compound & symmetry & method & E$_{form}$ [eV/atom] \\
\hline
Fe10 Ni7 O24 Ti1 & C2/m, monoclinic & r2SCAN meta-GGA & -1.59 \\
WAs2 & C2/m & r2SCAN+rVV10 & -0.09 \\
Cu1 F7 Sr1 Zn1 & P2$_{1}$/c, monoclinic & HSE06 hybrid DFT & -2.58 \\
Co13Ni10B6 & Fm-3m & DFT (PBEsol) & -0.18 \\
Ac1 S3 Sb1 & P2$_{1}$/c, monoclinic & r2SCAN+rVV10 & -1.47 \\
C1 Ca1 V1 & P4/nmm, tetragonal & r2SCAN meta-GGA & -0.23 \\
Al1 In1 Ni2 O5 & P-1, triclinic & r2SCAN+U & -1.99 \\
Al3 Cs3 F18 Li1 Na1 Ti1 & Cm, monoclinic & r2SCAN meta-GGA & -3.61 \\